First-principles data

| crystal | symmetry | method | result |
|---|---|---|---|
| Hf₃NbZn₈ intermetallic | R3m | DFT (r2SCAN) | G 74.7 GPa; Young's modulus 188 GPa; Poisson's ratio σ 0.26; theoretical density 10.1 g/cm^3; bulk modulus 129 GPa; universal anisotropy index A^U 0.01 |
| Sr₂Au₄AlSn₃ intermetallic | P4̄m2 | DFT (r2SCAN) | ratio of absorption cross-section to particle volume for a small sphere suspended in water at wavelengths of 400 to 700 nm 22 μm²/μm³; ratio of absorption cross-section to particle volume for a small sphere suspended in water at wavelengths of 700 to 1350 nm 6.5 μm²/μm³ |
| Sc4Ni2Zn5 | P2/m | DFT (r2SCAN) | Im ε_inter at ħω = 0.5 eV 121; Im ε_inter at ħω = 0.75 eV 56; Im ε_inter at ħω = 1 eV 34; Im ε_inter at ħω = 1.25 eV 29; Im ε_inter at ħω = 1.5 eV 21; Im ε_inter at ħω = 2 eV 14 |
| Sr2Pd4Sn3 | Cmce | hybrid DFT (HSE06) | calculated band gap 0.00 eV |
| ScRu₂Sn₂ intermetallic | Pmmn | DFT (r2SCAN) | d_NN(Ru–Sn) 2.69 Å; d_NN(Sc–Ru) 2.77 Å |
| I1 Te1 U1 | Pmmn | r2SCAN+rVV10 | average atomic basin volume of uranium from Bader analysis 24.4 Å^3; average atomic basin volume of tellurium from Bader analysis 46.6 Å^3; average atomic basin volume of iodine from Bader analysis 51.4 Å^3 |
| strontium gallium fluoride SrGaF₅ | C2/c | DFT (r2SCAN) | average electron effective mass 0.59 m_0 |
| strontium titanium ruthenium oxide Sr₄TiRuO₈ | Cmmm | DFT (r2SCAN) | hole effective mass along the a axis 1.2 m_0; hole effective mass along c 1.3 m_0 |
| EuFe₄Cm₃O₁₂ | Pm | r2SCAN+U | d_NN(Fe–O) 2.00 Å; d_NN(Eu–O) 2.29 Å; d_NN(Cm–O) 2.32 Å |
| Tc₃Pt intermetallic | P6₃/mmc | DFT (r2SCAN) | 4d-projected local density of states at the Fermi level per eV per technetium atom 0.36; 5d-projected local density of states at the Fermi level per eV per platinum atom 0.10 |
| rubidium lanthanum titanium sulfide RbLaTiS₄ | P2₁/m | r2SCAN+rVV10 shifted to the HSE06 gap | static refractive index n(0) 2.26; ion-clamped dielectric constant 5.12; refractive index at a wavelength of 589 nm 2.41; double refraction at long wavelengths 0.129; birefringence at 589 nm 0.165; Abbe number V_d 11 |
| VMn₂Co₃ intermetallic | Cmmm | DFT (r2SCAN) | principal component of the electric field gradient at the vanadium site 0.56 ×10²¹ V/m²; electric field gradient asymmetry η at the vanadium nucleus 0.82; absolute value of eQV_zz/h at the vanadium nucleus 0.701 MHz; frequency of the uppermost V NQR line 0.139 MHz |
| BaMgSn intermetallic | Pnma | DFT (r2SCAN) | volume per atom 32.5 Å3/atom |
| lanthanum magnesium manganese selenide La₂MgMnSe₅ | Cmc2₁ | DFT (r2SCAN) | elastic tensor component C11 114 GPa; elastic tensor component C12 42.0 GPa; elastic tensor component C13 44.6 GPa; elastic tensor component C22 97.4 GPa; elastic tensor component C23 44.4 GPa; elastic tensor component C33 91.0 GPa |
| MnRuRhGa intermetallic | F4̄3m | DFT (r2SCAN) | elastic tensor component C11 321 GPa; elastic tensor component C12 157 GPa; elastic tensor component C44 140 GPa |
| zinc manganese chromium selenide Zn₃MnCr₈Se₁₆ | R3m | DFT (r2SCAN) | d_NN(Zn–Se) 2.45 Å; d_NN(Mn–Se) 2.49 Å; d_NN(Cr–Se) 2.54 Å |